Simulation summary

LiTl2SnBr6 (#14)
functional: r2SCAN+rVV10
mean Bader charge on lithium atoms: 0.91 e
mean Bader charge on thallium atoms: 0.72 e
mean Bader charge on tin atoms: 1.45 e
mean Bader charge on bromine atoms: -0.63 e

Zr6C4Sb (Cmcm)
functional: r2SCAN
interband imaginary permittivity ε″ at 0.5 eV: 52
interband imaginary permittivity ε″ at 0.75 eV: 37
interband imaginary permittivity ε″ at 1 eV: 27
interband imaginary permittivity ε″ at 1.25 eV: 20
interband imaginary permittivity ε″ at 1.5 eV: 17
interband imaginary permittivity ε″ at 2 eV: 15

Sc2MgPd4Ga (#166)
functional: r2SCAN
density of states at the Fermi level: 0.51 per eV per atom

Zn2Fe2OTe3 (P-4m2)
functional: r2SCAN
magnetic moment: 0.00 μB per atom

Rh3InSnSe2 (#166)
functional: r2SCAN
average volume of rhodium atoms by Bader partitioning: 17.4 Å^3
average volume of indium atoms by Bader partitioning: 17.6 Å^3
average volume of tin atoms by Bader partitioning: 19.7 Å^3
average volume of selenium atoms by Bader partitioning: 20.9 Å^3

Ca2Ag2In (Immm)
functional: r2SCAN
volume-specific absorption cross-section σ_abs/V of a small sphere in H₂O (400–700 nm): 37 μm²/μm³
volume-specific absorption cross-section σ_abs/V of a small sphere in H₂O (700–1350 nm): 4.1 μm²/μm³

Ba5PN5 (#12)
functional: HSE06
computed bandgap energy: 0.00 eV

La4Pt2O (#139)
functional: r2SCAN
occupation n_2p per O atom: 4.7
occupied O 2p band center relative to the Fermi level: -5.19 eV

YTiSbO6 (P-31c)
functional: r2SCAN
occupation n_5p per Sb atom: 1.0
occupied Sb 5p band centre relative to the VBM: -4.21 eV
occupation n_2p per O atom: 5.0
occupied O 2p band centre relative to the VBM: -1.91 eV

Rb2K2Au2O (#71)
functional: r2SCAN
ΔEf: -0.62 eV/atom

YZr2Pd9 (#123)
functional: r2SCAN
density of states at the Fermi level: 0.11 per eV per atom

cerium(III) vanadium(III) oxide (#14)
functional: HSE06
max abs(m) in V atomic spheres: 1.49 Bohr magnetons
max abs(m) in Ce atomic spheres: 0.94 Bohr magnetons
expt.: CeVO3 (distorted perovskite, Pnma): ordered moment = 1.2 μB (for V, 4.2 K, neutron diffraction)

BiMg2O2(AsO4) (#63)
functional: r2SCAN
magnitude of CQ(Mg): 6.39 MHz
highest zero-field quadrupole resonance frequency of the Mg nuclei: 1.84 MHz
As-site Vzz: -2.17 ×10²¹ V/m²
asymmetry parameter of the electric field gradient at As: 0.72
magnitude of CQ(As): 16.3 MHz
highest zero-field quadrupole resonance frequency of the As nuclei: 8.85 MHz

ScMo3 (#71)
functional: r2SCAN
worst-axis ρ0λ: 10.6 ×10⁻¹⁶ Ω m²

V3Mn5 (#65)
functional: r2SCAN
worst-axis ρ0λ: 20.5 ×10⁻¹⁶ Ω m²
current spin polarization: 98 %

Mg6AuSn2 (Immm)
functional: r2SCAN
worst-axis ρ0λ: 20.3 ×10⁻¹⁶ Ω m²